DFT results

We ran r2SCAN molecular dynamics on the recoil ejection of Al from the surface of uncovered AlN(10-10) substrate (kick 25° from the outward normal at a random open azimuth to the Al atom, which has 3 Al-N bonds to the surface and lies 0.21 Å below the highest atom, 0.93 nm² cell at 0 K, one trajectory after a recoil of 15.51 eV) and found that its instantaneous restoring force experienced by Al at time 55.62 fs is 1.61 eV/Å, its instantaneous restoring force experienced by Al at time 67.84 fs is 1.20 eV/Å and its instantaneous restoring force experienced by Al at time 83.01 fs is 0.59 eV/Å.